Computed values

monoclinic zirconia (P21/c), calcium dopant on a zirconium site (Ca_Zr), charge -1, spin 1/2, about C1 symmetry, nucleus: Zr with 7 O at 2.04 to 2.24 Å, 2.12 Å from the atom with the most spin
functional: r²SCAN on HSE06 geometries
remark: this charge is never the stable one; the isotropic part lacks core polarization; in a test radical the isotropic part was over 25% off the all-electron value
anisotropic component (A∥ − A_iso)/2 of the ⁹¹Zr hyperfine tensor: 0.52 MHz